Computed values

α-cristobalite SiO2(101) with 2.4 OSiMe3 and 2.4 OH per nm², F atom (in C5H2F6O2; bonded to C; one of 6 alike) of reacted hexafluoroacetylacetone (enol) (turned into C6H5F6O2 (with CH3 from the slab, on Si)), coverage 0.61 per nm²
functional: PBEsol ΔSCF on r²SCAN+rVV10 geometries
remark: not checked against measurements; one of several forms of this termination; other products may be lower
F 1s binding energy minus that of F bonded to C in gaseous hexafluoroacetylacetone at 1.34 Å from its non-hydrogen neighbor: -1.43 eV

Ru(0001) surface with a 1/4 ML p(2×2) oxygen adlayer in hcp hollow sites, F atom (bonded to 2 Ru of the surface) of reacted SF6 (split into F3S (with no bond to the surface) and 3 × F (on Ru)), adsorbate coverage of 0.99 per nm²
functional: RPBE ΔSCF on r²SCAN+rVV10 geometries
remark: not checked against measurements; other products may be lower
ΔBE(F 1s) vs. F bonded to S in SF₆(g) (adsorbate-free surface work function Φ added): -6.64 eV

a-Al₂O₃ (7.2 OH/nm²), F atom (bonded to Si; accepting an H bond from O; one of 2 alike) of intact adsorbed SiF2, adsorbate coverage of 0.90 per nm²
functional: PBEsol ΔSCF on r²SCAN+rVV10 geometries
remark: not checked against measurements; one small patch, and a learned potential made the glass; the surface is metastable, as it has a lower form; a bond of the surface opens
EB(F 1s) − EB(F 1s, F bonded to Si in SiF₂ gas): -2.51 eV

OH/H-terminated Si(100)-(2×1) (one of each per dimer, all OH on the same side of the dimer row), F atom (in F4S, which has no bond to the surface; bonded to S; one of 2 alike) of reacted SF6 (split into F4S (with no bond to the surface) and 2 × F (on Si)), adsorbate coverage of 0.85 per nm²
functional: PBEsol ΔSCF on r²SCAN+rVV10 geometries
remark: not checked against measurements; other products may be lower; less sure, as electrons probably drifted into a level that the hole pulls down
EB(F 1s) − EB(F 1s, F bonded to S in SF₆ gas): -2.29 eV

hydroxylated (1̄11) surface of monoclinic HfO₂ with 2.3 terminal and 2.3 bridging OH groups per nm², F atom (bonded to S, and to Hf of the surface) of intact adsorbed SF6, adsorbate coverage of 0.76 per nm²
functional: r²SCAN ΔSCF on r²SCAN+rVV10 geometries
remark: not checked against measurements; less sure, as electrons probably drifted into a level that the hole pulls down
EB(F 1s) − EB(F 1s, F bonded to S in SF₆ gas): -1.04 eV
screening contribution to the F 1s binding energy shift with respect to F bound to S in gaseous SF₆: -1.57 eV

Ir(111) slab with a p(2×2) array of O adatoms in threefold fcc positions (¼ monolayer), F atom (bonded to C; one of 6 alike) of intact adsorbed hexafluoroacetylacetone (enol), adsorbate coverage of 0.98 per nm²
functional: RPBE ΔSCF on r²SCAN+rVV10 geometries
remark: not checked against measurements; a bond of the surface opens
core-level F 1s binding-energy shift (relative to F bonded to C in gaseous Hhfac, 1.34 Å from its heavy neighbour, after adding the adsorbate-free surface's work function): -1.94 eV

InGaZnO4 (P2/m), Mg on Zn's site next to interstitial F, Ga and Zn ordered in rows, charge -1, atom: F with 1 Mg at 1.91 Å, 1 Ga at 1.95 Å, 1 Zn at 2.01 Å and 6 O at 2.32 to 2.48 Å, part of the defect
functional: r²SCAN ΔSCF
remark: such values missed their lab check, which had only other elements
F 1s core-level shift with respect to F_O in the +1 charge state: -2.04 eV
initial-state component of the F 1s XPS chemical shift, referenced to fluorine substituting for oxygen in the +1 charge state: -2.62 eV
final-state screening term in ΔEB(F 1s) relative to F_O(q = +1): 0.58 eV

NiAl(110) (clean surface), F atom (bonded to Al of the surface; one of 2 alike) of reacted SF6 (split into F3S (on Ni) and 3 × F (on Al)), adsorbate coverage of 1.08 per nm²
functional: RPBE ΔSCF on r²SCAN+rVV10 geometries
remark: not checked against measurements; other products may be lower
ΔBE(F 1s) vs. F bonded to S in SF₆(g) (adsorbate-free surface work function Φ added): -6.52 eV

RuAl(110) (clean surface), F atom (bonded to Al and Ru of the surface; one of 2 alike) of reacted NF3 (split into N (on Al and Ru) and 3 × F (on Al and Ru)), adsorbate coverage of 1.00 per nm²
functional: PBEsol ΔSCF on r²SCAN+rVV10 geometries
remark: not checked against measurements; other products may be lower
ΔBE(F 1s) vs. F bonded to N in NF₃(g) (adsorbate-free surface work function Φ added): -5.86 eV